Calculated properties

According to TM, AgBiSBr2 (space group Cmcm) (remark: doubtful: it includes the strain energy of another functional's geometry) has an energy of formation of -0.60 eV per atom.